Crystal, Space group, System, Method, Remark, LTC at room temperature with the defect modelled solely by its mass difference ΔM [W m⁻¹ K⁻¹]
3C-silicon carbide, "F-43m, cubic", "Fe replacing C, q = +3, spin moment 3 μB, Fe relaxed off-site into an interstitial-vacancy-like configuration, defect density 1e20 cm⁻³, without phonon-carrier scattering", HSE06 (partly with r²SCAN force constants) + T-matrix and Boltzmann transport, "the same calculation in r2SCAN missed its lab check on dopants that give free carriers; leaves out scattering by the defect's spin or reorientation; may not be converged in the phonon mesh; from a small supercell, whose images affect the defect strongly", 286